Computed values

| Compound | Symmetry | Case | Functional | Remark | Result |
|---|---|---|---|---|---|
| TaZrS$_2$Te$_2$ | P3m1 | - | HSE06+D3(BJ) | - | density of states within about 0.4 eV of the Fermi level 0.386 states/eV per atom |
| InAu$_2$Hf | Fm-3m | Cd replacing In, 1 out of 8 | rev-vdW-DF2 | - | density of states within about 0.4 eV of the Fermi level 0.291 states/eV per atom |
| PtNi2Si4 | R-3m | (11-20) surface, 3.7 Å film | LDA | doubtful | density of states within about 0.2 eV of the Fermi level 0.662 states/eV per atom |
| HgCd$_3$Se$_2$Te$_2$ | Amm2 | P replacing Te, 1 out of 8 | HSE06 | - | calculated widest gap near the Fermi level 0.818 eV; calculated gap between filled and empty levels 0.000 eV |
| MnAsSe | P2$_1$/c | (001) facet, 5.3 Å thick layer | HISS | doubtful: this k-mesh is coarse for a metal | work function 4.93 eV |
| TiTa$_2$Sr$_3$O$_9$ | P-3m1 | - | r²SCAN | - | lattice constant a 5.648 Å; lattice constant c 6.921 Å |
| LiCdInSe3 | P1 | - | HSE06 | - | volume 27.2 Å³ per atom |
| Al$_6$CuNiPt$_2$ | P3m1 | (11-20) facet, 8.3 Å thick layer | PBEsol | - | work function 4.80 eV |